DFT results

Mn<sub>9</sub>InGa<sub>2</sub> in P-62m | DFT (PBEsol) (remark: doubtful) | formation energy per atom 0.14 eV per atom
TiNbO<sub>4</sub> in Pc | DFT (PBE) (remark: doubtful: it includes the strain energy of another functional's geometry) | formation energy per atom -2.80 eV per atom
In<sub>3</sub>GaPAs<sub>2</sub>Sb in Pm | DFT (PBEsol) | formation energy per atom -0.17 eV per atom
HfTa<sub>2</sub>C<sub>3</sub> in P-3m1 | PET-OMat-S (machine-learned potential) | formation energy per atom -0.80 eV per atom
In<sub>4</sub>ScAlAs<sub>2</sub>N<sub>4</sub> in P3m1 | r2SCAN meta-GGA | formation energy per atom -0.31 eV per atom
rocksalt TiN in Fm-3m | AM05 (remark: doubtful: it includes the strain energy of another functional's geometry) | formation energy per atom -2.05 eV per atom; vs experimental value: formation enthalpy = -336.6 kJ/mol, or -1.744 eV/atom (NaCl type)
NbMoWReS<sub>8</sub> in Pmm2 | r2SCAN+D3(BJ) | formation energy per atom -0.95 eV per atom
PbSi<sub>2</sub>Ge<sub>3</sub> in Imm2 | DFT (PBE) (remark: doubtful: it includes the strain energy of another functional's geometry) | formation energy per atom 0.16 eV per atom